Compound	Symmetry	Theory	Result
Ni2Ti4As3	Amm2	r²SCAN	formation enthalpy -0.86 eV per atom
ordered W0.5Mo0.5C	Pmm2	r²SCAN	formation enthalpy -0.17 eV per atom
Mn3Na2O7	P-1	HSE	theoretical VBM–CBM gap 3.52 eV
InAg4	Pnma	r²SCAN	mass density 9.95 g/cm^3; formation energy ΔEcp relative to the most competing phases 21 meV per atom; crystal binding energy relative to isolated atoms 2.80 eV per atom; D(EF) 0.30 per eV per atom